Computed values

formula & symmetry & case & functional & remark & electron band mass [mₑ] \\
\hline
BaSrCu2O8 & P1 & - & DFT-PBEsol & doubtful & 1.67 \\
tetragonal Ca$_2$B$_2$SiO$_7$ & No. 113 & - & GLLB-SC & - & 0.57 \\
orthorhombic RhSrBaH$_5$ & No. 44 & -1.2% uniaxial strain along [100] & MS2 & - & 0.70 \\
triclinic C$_{16}$H$_{11}$IO & No. 1 & at 2 GPa & HSE06+D3(BJ) & - & 2.10 \\
Be2Ge2P3As & C2 & - & DFT-HSE06 & - & 0.35 \\
P4S9 & P21/c & -2% uniaxial strain along [100] & rVV10 & doubtful: the k-points may have missed a band edge, or a crossing of bands & 1.56 \\
orthorhombic ZnMg$_2$PbTe$_4$ & No. 25 & - & GLLB-SC & - & 0.55 \\
rhombohedral HfAg$_3$F$_7$ & No. 160 & - & revTPSS & - & 0.58 \\
tetragonal Pb$_4$CaTe$_5$ & No. 87 & - & DFT-PBEsol & - & 0.20 \\
cubic SiC$_2$N$_4$ & No. 224 & +2% biaxial strain in the (001) plane & WC & doubtful & 0.78 \\
tetragonal SnNa$_2$BrI$_3$ & No. 107 & - & DFT-PBEsol & - & 0.14 \\
monoclinic Mg$_3$Cd$_3$Se$_2$Te$_4$ & No. 8 & - & DFT-r2SCAN & - & 0.16 \\
CrAlF6 & R-3 & - & WC & - & 3.25 \\
Pb5HgS6 & C2/m & -1.6% biaxial strain in the (001) plane & DFT-r2SCAN & - & 0.22 \\
foordite (tin niobate) & - & -3.6% uniaxial strain along [100] & DFT-PBEsol & doubtful & 1.32 \\
Ga2Se2Te & I41md & +1% biaxial strain in the (100) plane, other dimensions held & DFT-PBEsol & doubtful & 0.36 \\
Cs2SrF4 & I4/mmm & - & DFT-r2SCAN & - & 0.48 \\
triclinic Si$_3$Ge$_5$O$_{16}$ & No. 1 & - & DFT-HSE06 & - & 0.45 \\
tetragonal KLaF$_4$ & No. 123 & on the lattice of LaAgF4 & DFT-r2SCAN & doubtful & 4.17 \\
monoclinic Ge$_6$SnSi$_3$C$_6$ & No. 6 & -1% biaxial strain in the (001) plane & DFT-r2SCAN & - & 0.33 \\
Rb2SrSn2S4 & C2/m & +1% biaxial strain in the (001) plane & WC & - & 0.42 \\
orthorhombic TlCs$_2$I$_3$ & No. 71 & - & DFT-PBEsol & - & 0.50 \\
rhombohedral FeIn$_2$BiO$_6$ & No. 146 & - & r²SCAN+rVV10 & not the ground state & 2.58 \\
cubic VRb$_3$Te$_4$ & No. 217 & - & vdW-DF3-opt2 & - & 0.82 \\